{"compound": "Li23PdTe12", "space_group": "P-4m2", "method": "r2SCAN", "calculated band gap [eV]": 0.00}
{"compound": "Zr5B3", "space_group": "R-3m, #166", "method": "r2SCAN", "atomic volume [Å³ per atom]": 17.8}